First-principles data

PBEsol on rescaled r2SCAN geometries predicts that an unsupported (0001) film with a thickness of 0.7 nm, made of Ti (P6$_{3}$/mmc) (3 atomic layers, 300 K, current along [11-20]) (remark: not checked against measurements; functionals differ widely on its moments) has a Sharvin conductance per width G$_{Sh}$/W at a Fermi-level offset of -0.2 eV of 9.50 G₀/nm, a Sharvin conductance per width G$_{Sh}$/W at a Fermi-level offset of -0.1 eV of 9.44 G₀/nm, a Sharvin conductance per width G$_{Sh}$/W at a Fermi-level offset of +0.1 eV of 11.2 G₀/nm and a Sharvin conductance per width G$_{Sh}$/W at a Fermi-level offset of +0.2 eV of 11.3 G₀/nm.